Calculated properties

The band of the umbrella of GeH3 bonded to Si (one mode per cell) at the reacting site after the step GeH4(g) → GeH3* + H* (at an adatom and the nearest rest atom (bare Si and bare Si)) on clean Si(111)-2×2 with adatoms (1.5 nm² cell) was studied in rev-vdW-DF2 (remark: not checked against measurements; the product may have lower forms), where its per-cell infrared absorption intensity for light polarized normal to the surface equals 190 km/mol.

Within r2SCAN+rVV10, the band of the scissor of CH2 bonded to C and N (mixed with the antisymmetric deformation of CH3 bonded to N; the higher in wavenumber of 2 such; 2 modes per cell) at the reacting site after the step O-H* + Hf(NEtMe)4 → O-Hf(NEtMe)3* + HNEtMe on amorphous SiO2 with 4.1 OH per nm² (1.5 nm² cell) (remark: not checked against measurements; one small patch, and a learned potential made the glass; the product may have lower forms) is found to have a per-cell infrared absorption intensity for light polarized normal to the surface of 0.1 km/mol.

The band of the rock of CH3 bonded to N (mixed with the antisymmetric deformation of CH3 bonded to N; the highest in wavenumber of 3 such; one mode per cell) at the reacting site after the step SiMe3(NMe2) → SiMe3* + NMe2* on pristine α-Al2O3(0001) (lateral cell size 1.4 nm²) was studied in PBEsol (remark: not checked against measurements; the product may have lower forms; rough, from few k-points), where its infrared intensity per cell, sum of the two in-plane polarizations equals 12 km/mol.

Within PBEsol, the band of the Ge-O stretch of O bonded to Ge and Hf (mixed with the Hf-O stretch of O bonded to Ge and Hf; one mode per cell) at the reacting site after the step O-H* + HfCl4 → O-HfCl3* + HCl on dimerized Ge(100)-(2×1) slab with one Ge–OH and one Ge–H bond per dimer (all Ge–OH on the same side of the row) (lateral cell size 1.3 nm²) (remark: not checked against measurements; the product may have lower forms; rough, from few k-points) is found to have an infrared intensity per cell, sum of the two in-plane polarizations of 25 km/mol.

Within PBEsol, the band of the O-H stretch of hydrogen-bonded OH bonded to two Ga (the 4th highest in wavenumber of 4 such; 2 modes per cell) on hydroxylated β-Ga2O3(010) (5.8 terminal OH/nm², 5.8 bridging OH/nm²) (lateral cell size 1.4 nm²) (remark: not checked against measurements; rough, from few k-points) is found to have an infrared intensity per cell, sum of the two in-plane polarizations of 5300 km/mol.

Within rev-vdW-DF2, the band of the bend of NH bonded to two Si (the lower in wavenumber of 2 such; one mode per cell) on amorphous Si3N4 with 4.3 F and 4.3 NH per nm² (lateral cell size 1.2 nm²) (remark: not checked against measurements; one small patch, and a learned potential made the glass) is found to have a per-cell infrared absorption intensity for light polarized normal to the surface of 0.7 km/mol.

Within PBEsol, the band of the bend of OH bonded to two Hf (one mode per cell) at the reacting site after the step OH* + CF3COOH → O2CCF3* + H2O on hydroxylated m-HfO2(-111) surface (OH coverage: 2.3 nm⁻² terminal, 2.3 nm⁻² bridging) (lateral cell size 1.3 nm²) (remark: not checked against measurements; the product may have lower forms) is found to have a per-cell infrared absorption intensity for light polarized normal to the surface of 4.4 km/mol.